DFT results

Os2SrO6 [No. 162], +0.5% biaxial strain parallel to (0001) by GGA-PBEsol => lowest optical phonon at the zone centre (negative if imaginary) 103.5 cm⁻¹
NiSe6Br2 [P-1] by HSE => calculated band gap 1.80 eV
TaRu3Ge2 [P4/mmm] by PET-OMat-S (machine-learned potential) => lowest optical phonon at the zone centre (negative if imaginary) 56.44 cm⁻¹
BGa2As2Sb [P3m1] by GGA-PBEsol => bulk modulus 78 GPa
Ga2Mn2YC [No. 123], uniaxial strain ε = -1% along [100] by HSE => density of states within about 0.2 eV of the Fermi level 0.308 states/eV per atom, spin polarisation near the Fermi level -4.30 %, largest spin moment on one atom 3.269 μB, energy relative to the unstrained cell 0.789 meV/atom, uniaxial stress, positive in tension -1.862 GPa
ordered Sr0.75Ca0.25S [No. 221] by GGA-PBEsol => mean electron effective mass 0.40 m_e
InTiSc2O [No. 123] by HSE => lowest optical phonon at the zone centre (negative if imaginary) 135.7 cm⁻¹
SnGeSe4 [C2/m], +1.5% biaxial strain in the (100) plane by DFT-LDA => energy relative to the unstrained cell 3.180 meV/atom, mean in-plane stress, positive in tension 1.369 GPa